Computed values

formula	system	theory	remark	Bader charge of Hf (ground state) [e]	Bader charge of Hf (with the core hole, counting its charge) [e]
bare monoclinic HfO2(001)	surface Hf atom (bonded to 6 O; 0.8 Å below the adsorbate-free surface's top heavy atom) beside intact adsorbed SiH4, coverage 0.95 per nm²	r2SCAN on r2SCAN+rVV10 geometries	the surface is metastable, as it has a lower form; at best metastable, as a reacted form is lower; a bond of the surface opens	2.65	2.79